First-principles data

According to GGA-PBEsol, monoclinic Ir2MnCe2 [C2/m] has a formation energy from the elements of -0.44 eV atom⁻¹.

According to HSEsol+SOC, 2H-tantalum disulfide (-1.2% axial strain in the [1-100] direction) has a calculated energy gap of 0.00 eV.

According to HSE12+SOC, PtAlIn [P4/nmm] has a near-Fermi-level density of states (DOS, window half-width ≈ 0.2 eV) of 0.329 states/eV per atom.

At the rev-vdW-DF2 level, Hf3TaSe7Te [P3m1] shows a formation energy from the elements of -1.14 eV atom⁻¹.

According to HSE, monoclinic ZnCu2Si2 [C2/m] ((001)-plane biaxial strain: -1%) has a calculated energy gap of 0.00 eV.

At the r²SCAN level, Sn2CdHgSe4 [P2/m] (on the lattice of Sn2CdHgS4) shows a mean nearest-neighbour distance of 2.887 Å and a mean distance between the selenium site and the 3 closest atoms of 2.677 Å.

According to GGA-PBEsol, monoclinic AlIn7N8 [Cm] (at 8 gigapascals) (remark: doubtful: the gap is so narrow that the bands may be inverted) has a hole effective mass (harmonic mean over directions) of 0.126 mₑ.

According to r²SCAN, trigonal W3Si5C8 [P3m1] has a formation energy from the elements of 0.12 eV atom⁻¹.

According to WC, bismuth iridate pyrochlore ((111)-plane biaxial strain: -0.75%) has a near-Fermi-level density of states (DOS, window half-width ≈ 0.4 eV) of 0.334 states/eV per atom, an energy difference ΔE with respect to the unstrained lattice of 1.631 meV per atom and an average in-plane stress (tensile positive) of -2.598 GPa.

At the EAM (force field) level, tetragonal Ni3CoFe4 [P4/mmm] shows a bulk elastic modulus of 140 GPa.

At the r²SCAN level, TiVO4 [I-4m2] shows a D_calc of 4.062 g/cm³, a mean nearest-neighbour distance of 1.917 Å, a unit-cell edge length a of 3.753 Å, a cell parameter along the c axis of 9.448 Å and a mean distance between the vanadium site and the 6 closest atoms of 1.920 Å.

At the GGA-PBEsol level, tetragonal AlPt12Fe3 [P4/mmm] ((001)-plane biaxial strain: +0.75%) shows a near-Fermi-level density of states (DOS, window half-width ≈ 0.4 eV) of 0.853 states/eV per atom, an electron spin polarization in an energy window around EF of -4.64 %, a highest spin moment of any atom of 3.334 Bohr magnetons, an energy difference ΔE with respect to the unstrained lattice of 1.597 meV per atom and an average in-plane stress (tensile positive) of 2.226 GPa.